Simulation summary

At the r²SCAN level, the (10-10) surface of AlHf3N2 (space group P63/mmc) shows a surface energy per unit area of 1.8 J m⁻².
According to derived from HSE06, and from the study of doping limits (r²SCAN+rVV10, against HSE06's band edges), tetragonal Al5BeMg9Cu5Te20 (space group I-4, #82) has a Fermi energy range ΔEF between the two doping limits of 0.64 eV.
According to r²SCAN, triclinic SnB4O7 (space group P-1, #2) has a G of 16 GPa and a modulus of elasticity of 40 GPa.
According to r²SCAN, Zr2Cu2GeSi (space group I4mm) has a mean atomic volume of 16 Å^3/atom.